DFT results

Ir replacing Ge (site 1 of 2) in germanium disulfide (GeS2) (Fdd2, no. 43) (8.33% Ir) was studied in B3LYP, where its calculated max. energy gap near EF equals 1.829 eV, its calculated energy separation between the highest filled and lowest empty states equals 1.829 eV, its M_tot per cell equals 1 μ_B and its maximum local spin moment equals 0.448 μ_B. Measurements on undoped GeS2 (phase not stated) find a band gap of 3.4 eV. a PdPt3Hf2(1 1 0) slab (P4mm, no. 99) (7.2 Å film) was studied in r2SCAN, where its electronic DOS in a window of about ±0.2 eV centered on the Fermi energy equals 0.413 states/eV per atom. Within r²SCAN+D3(BJ), BiTeSe4 (P-1, no. 2) is found to have an electronic DOS in a window of about ±0.4 eV centered on the Fermi energy of 0.458 states/eV per atom. The (10-10) surface of Hf6PdGa2 (P-62m) (20.2 Å film) was studied in r2SCAN, where its work function φ equals 4.11 eV. As replacing Si (6-fold site) in Nb10Si7 (P-31m, no. 162) (1 in 14) was studied in mBEEF (remark: doubtful: it includes the strain energy of another functional's geometry), where its substitutional energy equals -0.25 eV. Within AM05, Cu replacing Mg (next to 2 S and 2 Te) in Zn3Mg3S2Te4 (P1, no. 1) (1 in 9) is found to have a M_tot per cell of 1 μ_B and a maximum local spin moment of 0.246 μ_B. Within LDA, a MoSi2-type Al2Os(0 0 1) slab (4.1 Å film) (remark: doubtful: it includes the strain energy of another functional's geometry) is found to have a specific surface energy of 2.17 J/m^2. Within LDA, Sn replacing As in Bi3AsS3 (P21/m, no. 11) (1 in 4) is found to have a calculated max. energy gap near EF of 0.384 eV and a calculated energy separation between the highest filled and lowest empty states of 0.000 eV.